## LaRuGa₃ (space group Pm3̄m)
r2SCAN results
first-neighbor distance r(Ga–Ga): 2.65 angstrom
shortest Ru–Ga bond length: 2.72 angstrom
shortest La–Ga bond length: 3.08 angstrom

## Zr4PdGa (space group P4/mcc)
r2SCAN results
total magnetic moment per atom: 0.00 μB/atom

## Cs2LiAl3F12 (space group R-3m)
r2SCAN results
average Bader volume per Cs atom: 34.4 Å³
average Bader volume per Li atom: 3.1 Å³
average Bader volume per Al atom: 3.0 Å³
average Bader volume per F atom: 13.7 Å³

## Ni4Zn (space group R-3m)
r2SCAN results
mean Bader charge on nickel atoms: -0.04 e
mean Bader charge on zinc atoms: 0.17 e

## TlPbGeTe3 (space group P21/m)
r²SCAN+rVV10 results
occupation n_4s per Ge atom: 1.7
DOS-weighted average of E − EF over occupied Ge 4s states: -8.38 eV
occupation n_4p per Ge atom: 2.3
occupation n_5s per Te atom: 1.8
DOS-weighted average of E − EF over occupied Te 5s states: -11.02 eV
occupation n_5p per Te atom: 4.2

## CaTi₈S₁₆ (space group P3̄m1)
r²SCAN+rVV10 results
remark: metallic, and in good metals electrons carry most of the heat
Pugh ratio (K/G): 1.50
speed of longitudinal sound waves: 5.34 km s⁻¹
vt: 3.17 km s⁻¹
mean sound speed: 3.51 km s⁻¹
θ_Debye: 384 K
κ_min: 0.88 W m⁻¹ K⁻¹

## KSi2N3 (space group Cmc21)
r2SCAN results
energy spacing of the two uppermost valence bands: 0.39 eV

## TiNi₉Sb₂ (space group P4/mmm)
r2SCAN results
interband part of Im ε(ω) at a photon energy of 0.5 eV: 38
interband part of Im ε(ω) at a photon energy of 0.75 eV: 55
interband part of Im ε(ω) at a photon energy of 1 eV: 47
interband part of Im ε(ω) at a photon energy of 1.25 eV: 51
interband part of Im ε(ω) at a photon energy of 1.5 eV: 46
interband part of Im ε(ω) at a photon energy of 2 eV: 23

## CsK₂Sn₂Cl₇ (space group Imm2)
r²SCAN+rVV10 results
formation energy per atom: -1.75 eV per atom

## SrPd (space group Pnma)
r2SCAN results
mean Bader charge on strontium atoms: 1.30 e
mean Bader charge on palladium atoms: -1.30 e

## Cd2TeS (space group R3m)
r²SCAN+rVV10 results
electron mass m* in the basal (ab) plane: 0.12 m₀
c-axis electron effective mass: 0.14 m₀

## Sc₃NiIn (space group P6₃/mmc)
r2SCAN results
formation energy per atom: -0.38 eV per atom